DFT results

Calculations on the reaction MoCl5 → MoCl4* + Cl* at a full inhibitor layer of trimethoxy(propyl)silane (bound by Si(nPr)(OMe)3 → SiC6H15O3* + ½ H2; 1.9 per nm²), less one molecule per cell, on bare Ru(0001) slab (1.57 nm² of surface per supercell) with optB88-vdW//r²SCAN+rVV10 (remark: not checked against measurements) yield a TS energy relative to separated reactants of -5.28 eV, an activation energy from the adsorbed state of 0.13 eV and a shift of the transition-state energy by the inhibitor, inhibited less uninhibited surface, each at its best site of -0.32 eV. Calculations on an O atom (neighbours Zn at 1.98 Å (which has 4 O), Zn at 2.00 Å (4 O), In at 2.04 Å (4 O); 3.4 Å from the defect) at interstitial H (charge -1; as H on metal; nearest metals Zn at 1.6 Å, In at 2.0 Å, Zn at 3.0 Å, Ga at 3.1 Å and Zn at 3.2 Å) in amorphous indium gallium zinc oxide with an atomic ratio of In:Ga:Zn = 5:1:6 with r²SCAN (remark: such values missed their lab check; a learned potential made the glass; usually not the lowest form at this charge) yield a ¹⁷O NMR quadrupolar coupling parameter C_Q of -5.50 MHz and a quadrupolar asymmetry of 0.67. With PBE0-D3(BJ)//ωB97X-D3(BJ), we obtain for the gas-phase dissociative ionization e⁻ + Nb(NtBu)(OH)3 → Nb(NtBu)(OH)2 + OH⁺ + 2 e⁻ (remark: not checked against measurements) a 0 K thermochemical limit for the reaction of 17.90 eV. Calculations on a surface O atom (bonded to 3 Zr, and to Si of the adsorbate; 0.8 Å below the adsorbate-free surface's top heavy atom) beside reacted SiHCl3 (split into Cl2HSi (on O and Zr) and Cl (on Zr)) on OH-terminated m-ZrO2(-111) (4.5 bridging OH nm⁻²) (at a coverage of 0.75/nm²) with HSE06 ΔSCF on r²SCAN+rVV10 geometries (remark: its lab check passed, but had no case like this; other products may be lower) yield an E_B(O 1s) (adsorbate-free surface E_vac = 0, calibrated to one experimental line) of 535.37 eV and an O 1s core-level shift with respect to the substrate line of 0.73 eV. With PBEsol, we obtain for Y2Ni2In (P4/mbm) (r2SCAN structure) a ⟨v_F⟩ of 4.29 ×10⁵ m/s. Calculations on one Ti atom on free-standing graphene with a four-atom vacancy (one C plus its three nearest neighbours removed) whose 6 rim atoms each carry one H (at the transition state for crossing the sheet) with r²SCAN+rVV10 yield an absolute out-of-plane displacement from the sheet mid-plane of 0.01 Å, a net atomic charge of Ti from Bader analysis of 1.26 e, a Hirshfeld magnetic moment of Ti of 1.76 μ_B, a M_tot of 2 μ_B, a nearest-neighbour Ti–H distance of 2.06 Å and a nearest-neighbour Ti–C distance of 2.17 Å. With r²SCAN, we obtain for an O atom (bonded to 3 Ga at 1.83 to 1.98 Å) in amorphous In-Ga-Zn oxide (In:Ga:Zn = 1:4:1) (defect-free, quenched sample 1) (remark: such values missed their lab check; a learned potential made the glass) a ¹⁷O NMR quadrupolar coupling parameter C_Q of 4.90 MHz and a quadrupolar asymmetry of 0.55. With RPBE on rescaled rev-vdW-DF2 geometries, we obtain for a substitutional copper impurity on a host site 0.7 Å below the stepped (211) face of iridium (remark: the same calculation in rev-vdW-DF2 missed its lab check on pure metals) a formation energy of substitutional Cu on the Ir site (referenced to the elemental solids) of 0.03 eV and a segregation energy ΔE_seg referenced to a like site 4.6 Å beneath the surface (negative values favour this site) of -0.51 eV. With r²SCAN+rVV10//rev-vdW-DF2, we obtain for SiCl2CH3* → SiClCH3* + Cl* on Si-terminated TiSi(210) (b < c < a) (remark: not checked against measurements) a reaction energy E_rxn, non-interacting separate adsorbates of 0.02 eV. With PBEsol on r²SCAN geometries, we obtain for the model's 2 O atoms bonded to three Hf and one Ta in the monoclinic HfO2(001) in a stack of (001)-oriented monoclinic HfO2 between (001)-oriented TaN electrodes (remark: atoms' shifts narrowly missed their lab check; one small model of the interface; the stack has a lower, rebuilt form; the shift's zero is unsure by a few tenths of an eV) a mean O 1s binding energy shift in the initial-state approximation with respect to the average line position in monoclinic HfO2(001) at 3 to 5.5 Å from the metal of 0.40 eV, a lowest initial-state O 1s XPS chemical shift, referenced to the average peak position in monoclinic HfO2(001) between 3 and 5.5 Å from the metal of 0.21 eV and a max ΔBE_initial(O 1s) vs. the m-HfO2(001) average at 3–5.5 Å from the metal of 0.59 eV. Calculations on a surface O atom (bonded to H and Si, and to Hf of the adsorbate; donating an H bond to O; 0.1 Å below the adsorbate-free surface's top heavy atom) beside the adsorbed product of the step O-HfCl3* + H2O2 → O-HfCl2(OOH)* + HCl (earlier: HfCl4 binds at O-H and loses Cl as HCl) on α-cristobalite SiO2(101) with 4.9 single silanols per nm² (coverage 0.61 per nm²) with PBEsol ΔSCF on r²SCAN+rVV10 geometries (remark: its lab check passed, but had no case like this; the product may have lower forms) yield an E_B(O 1s) (adsorbate-free surface E_vac = 0, calibrated to one experimental line) of 539.33 eV and an O 1s core-level shift with respect to the substrate line of 1.39 eV. With PBEsol + a Boltzmann size-effect model, we obtain for LiRuGa2 (Fm-3m, no. 225) (orientation-averaged, single crystal, diffuse surface scattering (p = 0)) (remark: not checked against measurements; its bulk resistivity comes from a calculation that missed its lab check) a resistivity of a 5 nm wide square wire at 295 K of 35.2 μΩ-cm, a resistivity of a 10 nm wide square wire at 295 K of 26.6 μΩ-cm, a resistivity of a 20 nm wide square wire at 295 K of 22.4 μΩ-cm and a resistivity of a 50 nm wide square wire at 295 K of 20.0 μΩ-cm.